{"formula": "ScPd9Ag2", "sg": "P4/mmm", "case": "neutral Ag vacancy, 24-atom cell", "xc": "r2SCAN+SOC", "mean density of states in a window of roughly ±0.4 eV centred on EF [states/eV per atom]": 0.840}
{"formula": "CsScS2", "sg": "P63/mmc", "case": "(11-20) surface, 5.7 Å film", "xc": "hybrid DFT (HSE06)", "calculated smallest direct gap [eV]": 2.606}